Simulation summary

## ordered Ba0.5Ca0.5Te (P4/mmm)
PBEsol results
volume: 37 Å³ per atom

## FePt2Mn6 (C2/m)
r2SCAN results
remark: not the ground state
volume: 15 Å³ per atom